Simulation summary

At the DFT-HSE06 level, O9 Pb3 Ti2 Zr1 (No. 25) (-1% biaxial strain in the (001) plane) shows a calculated bandgap of 3.36 eV.